DFT results

Task: estimate the DFT-PBEsol result for Si at the As position (SiAs) (next to 6 Nb) in TaNbCAs (P-6m2, no. 187) (substituted fraction x = 1/8).
Answer: density of electronic states g(E) within roughly 0.4 eV on either side of the Fermi level 0.331 states/eV per atom

Q: What does DFT-HSE06 give for ScAgSe2(10-10) (P-3m1, no. 164) (16.7 Å thick film)?
A: The calculated band gap E_g is 1.73 eV.

Task: estimate the DFT (LDA) result for vanadium at the Mo position in MoNi5 (F-43m, no. 216) (with 25% vanadium).
Answer: density of electronic states g(E) within roughly 0.4 eV on either side of the Fermi level 1.004 states/eV per atom

Task: estimate the DFT-r2SCAN result for a neutral O vacancy defect (Va_O) (1-fold site) in SrHfV2O8 (P-3m1, no. 164) (36-atom simulation cell) (remark: doubtful).
Answer: calculated largest spacing between adjacent energy levels near the Fermi level 1.802 eV and calculated electronic gap between occupied and empty levels 0.000 eV

Task: estimate the DFT-r2SCAN result for Zn at the W position (ZnW) in δ-tungsten mononitride (substituted fraction x = 1/18).
Answer: density of electronic states g(E) within roughly 0.4 eV on either side of the Fermi level 0.430 states/eV per atom

Task: estimate the DFT-r2SCAN result for Al at the Co position (AlCo) (site 1 of 3) in La2Co3NiSi4 (C222, no. 21) (substituted fraction x = 1/9).
Answer: length of lattice vector a 5.754 Å, unit cell dimension b 5.766 Å, c 9.912 Å, ⟨d⟩ from the doped site to its 4 NNs 2.465 Å and ΔV/V (per-atom volumes) 1.133 %

Task: estimate the DFT-PBEsol result for Ge at the Al position (GeAl) (4-fold site) in CaAgAl6 (P4/mmm, no. 123) (substituted fraction x = 1/24).
Answer: density of electronic states g(E) within roughly 0.4 eV on either side of the Fermi level 0.278 states/eV per atom

Task: estimate the DFT-HSE06 result for a (110) film of CaYPt2 (thickness ≈ 10 Å, indices referred to the ordered cell, Cd substituted for the outermost Ca).
Answer: calculated band gap E_g 0.00 eV

Q: What does DFT-PBEsol give for a neutral Mn-on-Fe antisite defect (MnFe) in Mn2FeTaO6 (R3, no. 146) (40-site supercell, all Δμ = 0 relative to the elemental phases)?
A: The E_f is -0.61 eV.

Task: estimate the WC result for CaBe2P2(10-11) (P-3m1, no. 164) (8.7 Å thick film).
Answer: ionization potential (IP) 3.90 eV

Q: What does DFT-r2SCAN give for Ta5W4Pt(110) (P4/mmm, no. 123) (9.1 Å thick film)?
A: The calculated band gap E_g is 0.00 eV.

Task: estimate the BLYP result for Zr2InAl(100) (I-4m2, no. 119) (10.4 Å thick film).
Answer: density of electronic states g(E) within roughly 0.2 eV on either side of the Fermi level 0.853 states/eV per atom